With PBEsol ΔSCF on r2SCAN+rVV10 geometries, we obtain for an N atom (in C9H24HfN3; bonded to 2 C and Hf, and to Si of the surface; N-C 1.45 to 1.49 Å, N-Hf 2.28 Å, N-surface Si 1.81 Å) of the adsorbed product of the step Hf(NEtMe)4 → Hf(NEtMe)3* + NEtMe* on beta-Si₃N₄ (0001) (clean surface) (θ = 0.67 nm⁻²) (remark: its lab check passed, but had no case like this; the surface is metastable, as it has a lower form; the product may have lower forms) a BE(N 1s) relative to E_vac of the surface prior to adsorption (single-line experimental calibration) of 405.63 eV and a N 1s chemical shift referenced to the substrate's own N 1s line of 2.82 eV.
With r2SCAN ΔSCF on r2SCAN+rVV10 geometries, we obtain for an N atom (in C6H20AlN3; bonded to H, 2 C and Al; donating an H bond to O) of reacted Al(NMe2)3 (turned into C6H20AlN3 (with H2 from the slab, on O)) on OH-terminated amorphous SiO₂ (4.1 OH nm⁻²) (θ = 0.69 nm⁻²) (remark: its lab check passed, but had no case like this; one small patch, and a learned potential made the glass; the surface is metastable, as it has a lower form; other products may be lower) a BE(N 1s) relative to E_vac of the surface prior to adsorption (single-line experimental calibration) of 406.05 eV.